First-principles data

We ran r2SCAN on Eu3O4Br (space group Cmcm) and found that its volume is 18.3 Å³ per atom.

When In<sub>3</sub>Ni<sub>7</sub> (space group C2/m, #12) is calculated with r2SCAN, the avg. Bader vol. (Ni) is 12.4 Å^3 and the avg. Bader vol. (In) is 14.8 Å^3.

When Na2EuIO6 (space group P21/c) is calculated with HSE06, the calculated minimum direct energy gap is 3.27 eV.

We ran r²SCAN+rVV10 on C<sub>6</sub>H<sub>14</sub>F<sub>2</sub>MoN<sub>2</sub>O<sub>4</sub> (space group C2/c, #15) and found that its N 2p orbital occupancy per atom is 2.8, its N 2p-band center vs. VBM (occupied states) is -3.95 eV, its H 1s orbital occupancy per atom is 0.7, its H 1s-band center vs. VBM (occupied states) is -4.57 eV, its Mo 4d orbital occupancy per atom is 3.3 and its Mo 4d-band center vs. VBM (occupied states) is -4.45 eV.